{"compound": "Zr2Ni7(001) surface", "space_group": "C2/m", "system": "film thickness 11.9 Å", "method": "MACE-MPA-0 (machine-learned potential)", "specific surface energy [J/m^2]": 2.16}
{"compound": "YSc2N3(100) surface", "space_group": "P4/nmm", "system": "film thickness 9.8 Å", "method": "MACE-MPA-0 (machine-learned potential)", "specific surface energy [J/m^2]": 2.03}
{"compound": "RuNi5Al6(010) surface", "space_group": "Cmmm", "system": "film thickness 12.3 Å", "method": "DFT (r2SCAN)", "specific surface energy [J/m^2]": 1.84}
{"compound": "double perovskite Ca2AlTaO6(010) surface", "system": "film thickness 5.4 Å", "method": "SevenNet-l3i5 (machine-learned potential)", "specific surface energy [J/m^2]": 1.08}